Calculated properties

| compound | symmetry | system | functional | result |
|---|---|---|---|---|
| ZrAg3In | Cmcm | - | r2SCAN | ρλ product along the least favorable axis 35.2 ×10⁻¹⁶ Ω m² |
| Ba4YIr3O12 | C2/m | - | r2SCAN | volume 14.6 Å³ per atom |
| Ag2In3Ga9 | Immm | - | r2SCAN | Ga–Ga nearest-neighbor distance 2.57 Å; first-neighbor distance r(Ag–Ga) 2.72 Å; first-neighbor distance r(In–Ga) 3.11 Å |
| Sc6AgGa5 | Cmmm | - | r2SCAN | G 38.6 GPa; tensile modulus 101 GPa; Poisson ratio 0.30; crystal density 5.31 g/cm3; incompressibility K 85.6 GPa; universal anisotropy 3.5 |
| Cd2ZrF8·6H2O | C2/c | - | r2SCAN+rVV10 | single-crystal elastic constant C44 14.1 GPa; single-crystal elastic constant C55 14.3 GPa; single-crystal elastic constant C66 22.7 GPa; single-crystal elastic constant C15 -0.4 GPa; single-crystal elastic constant C25 -2.6 GPa; single-crystal elastic constant C35 1.9 GPa |
| C4H8O2S2 | P21/c | - | r2SCAN+rVV10 | first-neighbor distance r(C–H) 1.09 Å; first-neighbor distance r(O–S) 1.51 Å |
| Rb2Pu(PO4)2 | P-3 | - | r2SCAN | in-plane (ab) hole effective mass 17 m_e |
| Rb3PO3S | R3c | - | r2SCAN | zz component of the O electric-field-gradient tensor in its principal axis system 8.15 ×10²¹ V/m²; (Vxx − Vyy)/Vzz at the O site 0.05; absolute value of the nuclear quadrupole coupling constant of oxygen 5.04 MHz; frequency of the uppermost O NQR line 1.51 MHz; zz component of the S electric-field-gradient tensor in its principal axis system 14.8 ×10²¹ V/m²; (Vxx − Vyy)/Vzz at the S site 0.00 |
| LaMnGe2 | P21/m | - | r2SCAN | average La Bader charge 1.51 e; average Mn Bader charge 0.39 e; average Ge Bader charge -0.95 e |
| Ti2Pt2Cu2InAl | P-4m2 | - | r2SCAN | formation energy per atom -0.66 eV/atom |
| Ca3BN2I3 | R32 | - | r2SCAN+rVV10 shifted to the HSE06 gap | refractive index n (λ → ∞) 1.94; optical dielectric constant 3.78; real part of the complex refractive index at 589 nm 2.00; zero-frequency electronic birefringence Δn(0) 0.075; 589 nm birefringence 0.084; Abbe number Vd 25 |
| Fe3Ni6Ga | P21/m | - | r2SCAN | saturation magnetic polarisation Js 1.27 T; spin polarization at the Fermi level -48 % |
| Hf4IrCu | Cmmm | 193Ir nuclear gamma resonance (NGR) spectrum | r2SCAN | Ir Mössbauer isomer shift with respect to iridium metal 2.10 mm/s |
| Ni6Ga2N | P4/mmm | - | r2SCAN | first-neighbor distance r(Ni–N) 1.84 Å; first-neighbor distance r(Ni–Ga) 2.47 Å |
| BaCaYSbO6 | F-43m | - | r2SCAN shifted to the HSE06 gap | threshold energy for direct absorption of 10 per micrometer 6.30 eV; optical absorption coefficient for vertical transitions at a wavelength of 589 nm 0.00 per μm; limiting efficiency of a 0.5-micrometre-thick solar cell based on the direct absorption spectrum 0.0 % |
| scheelite-type potassium pertechnetate | - | - | r2SCAN | G 13.1 GPa; tensile modulus 33.5 GPa; Poisson ratio 0.28; crystal density 3.31 g/cm3; incompressibility K 25.1 GPa; universal anisotropy 0.38 |